First-principles data

Formula	Space group	System	Functional	Result
LiCa2C3H	P4/mbm	holes	HSE06 + SOC	Seebeck coefficient at 900 K (doping 1e+18 per cm³) 544 μV/K; Seebeck coefficient at 900 K (doping 1e+19 per cm³) 348 μV/K; Seebeck coefficient at 900 K (doping 1e+20 per cm³) 172 μV/K; Seebeck coefficient at 900 K (doping 1e+21 per cm³) 94 μV/K
Cl2Cs2N2O6Pb	I41/amd	p-type carriers	HSE06 + SOC	Seebeck coefficient at 300 K (doping 1e+18 per cm³) 464 μV/K; Seebeck coefficient at 300 K (doping 1e+19 per cm³) 266 μV/K; Seebeck coefficient at 300 K (doping 1e+20 per cm³) 80 μV/K
CrSSe	P63mc	calculated at 300 K	r²SCAN+rVV10	median speed (heat carriers along the best direction) 2.5 km/s; median lifetime (heat carriers along the best direction) 26 ps
antiperovskite Ti3InC	Pm-3m	-	r2SCAN meta-GGA	resistivity at 300 K 43.0 μΩ cm
BeTe2Zn	Pmn21	-	r2SCAN meta-GGA	refractive indices for light polarised (along a) 2.702; refractive indices for light polarised (along b) 2.737; refractive indices for light polarised (along c) 2.708
BeCN2	I-4m2	-	r2SCAN meta-GGA	energy above hull 57 meV/atom; cohesive energy 5.79 eV/atom; density 2.15 g/cm³
B2Ga2K2O7	P321	-	r2SCAN meta-GGA	refractive indices for light polarised (across c) 1.615; refractive indices for light polarised (along c) 1.541
Al2Se2S	Imm2	-	r²SCAN+rVV10	rms displacement along one axis at 0 K (Al) 0.053 Å; rms displacement along one axis at 0 K (Se) 0.043 Å; rms displacement along one axis at 0 K (S) 0.057 Å